As measured, unstrained Ga2O3 (α (corundum), R-3c) has a smallest direct gap of 5.3 eV. Within DFT (PBEsol), corundum-type gallia (-2.4% axial strain in the [11-20] direction) is found to have a calculated minimum vertical band gap of 2.982 eV.
In$_3$Cu$_5$O$_4$ (C2, #5) (+2% biaxial (001) strain at constant perpendicular cell length) was studied in DFT (r2SCAN), where its total energy per atom referenced to zero strain equals 2.189 meV per atom and its average in-plane stress (tensile positive) equals 1.358 GPa.
BaTe3 (P-421m) was studied in DFT (PBEsol) (remark: doubtful), where its static ε$_r$ equals 62.6.
Sc3GaAlN5 (I4mm) (+0.75% biaxial strain in the (001) plane) was studied in DFT (PBEsol) (remark: doubtful: the gap is so narrow that the bands may be inverted), where its m$_h$* (harmonic average over directions) equals 0.309 m_0.
Within LAK, Co$_3$Au$_3$Sn$_2$ (R3m, #160) (remark: doubtful) is found to have an atomic volume of 19.1 Å³ per atom.
cubic lanthanum aluminum oxide was studied in DFT (PBE) (remark: without LO-TO splitting), where its highest-frequency Γ mode without LO–TO splitting equals 646 1/cm.
Within PBE0@PBE, strontium zirconium oxide (P4/mbm, #127) is found to have a calculated minimum vertical band gap of 6.074 eV.
Cu$_4$In$_3$AlO$_8$ (P2/m, #10) (uniaxial strain ∥ [001]: +1%, transverse dimensions constant) was studied in DFT (PBEsol), where its electron effective mass equals 0.49 m_0.
Within PET-MAD-S 1.6 (machine-learned potential), NbMoCN (P3m1, #156) is found to have an elastic stiffness constant C$_{44}$ of 223.7 GPa.
Within PBE+U, EuBiO$_2$Cl (Cmcm, #63) is found to have a magnetic moment of 1.40 μ_B/atom.
Bi$_2$TiFeO$_6$ (Amm2, #38) (biaxial ε$_∥$ = -1.5%, (001) plane) was studied in DFT (PBE), where its atomic volume equals 15.5 Å³ per atom.
Within GW (G0W0 from PBE), Al2SeS (P3m1) (+1.6% biaxial strain in the (0001) plane) is found to have a calculated minimum vertical band gap of 3.249 eV.
As measured, Li (Im-3m) has a bulk modulus of 11.5 GPa (compressibility). body-centered cubic metallic lithium was studied in DFT (PBE), where its bulk elastic modulus equals 14 GPa.
Within DFT (PBEsol), K$_4$HgP$_2$ (R-3m, #166) is found to have a lowest optical-branch frequency at the BZ center (negative for an imaginary mode) of 51.79 1/cm.
Mg$_3$Cd$_2$Zn$_3$O$_8$ (P3m1, #156) was studied in DFT (PBE), where its atomic volume equals 13.3 Å³ per atom.
CdZnSSe (P3m1, #156) (-2.25% biaxial (0001) strain at constant perpendicular cell length) was studied in DFT-LDA (remark: without LO-TO splitting), where its highest-frequency Γ mode without LO–TO splitting equals 308 1/cm.
SnSi$_7$ (P3m1, #156) was studied in DFT (PBEsol), where its atomic volume equals 21.6 Å³ per atom.
V$_2$GeO$_4$F$_2$ (Pnma, #62) (biaxial ε$_∥$ = +1%, (100) plane) was studied in DFT (r2SCAN), where its maximum distance from V to its first-shell neighbors equals 2.023 angstrom and its perpendicular strain ε$_⊥$ along the (100) normal equals -1.850 %.
Cd$_3$ZnS$_2$Se$_2$ (Pm, #6) (-1.5% axial strain in the [010] direction) was studied in DFT (PBE), where its atomic volume equals 26.1 Å³ per atom.
Within DFT (PBE), spinel cobalt(II,III) sulfide (+1.5% axial strain in the [001] direction) is found to have an average DOS within approximately ±0.4 eV of the Fermi level of 0.617 states/eV per atom.
Within DFT-LDA, NiAs-type molybdenum mononitride (biaxial ε$_∥$ = +0.5%, (0001) plane) is found to have an average DOS within approximately ±0.2 eV of the Fermi level of 0.465 states/eV per atom and an average electron speed at the Fermi level of 6.955 10⁵ m/s.
Within EAM (force field), C15 TiCo2 (Fd-3m) (+3% uniaxial strain along [001]) is found to have a total energy per atom referenced to zero strain of 5.131 meV per atom and an applied uniaxial stress (σ > 0 for tension) of 4.112 GPa.
Within DFT-LDA, an atomically thin sheet of Hg$_6$Si$_2$O$_7$ (uniaxial Δa/a$_0$ = +1.2%, with a the shortest lattice vector) is found to have an electron affinity (EA) of 2.90 eV.
Mn$_3$Co$_6$Ga$_2$Ge (P-3m1, #164) was studied in DFT (PBE), where its maximum local spin moment equals 2.845 Bohr magnetons.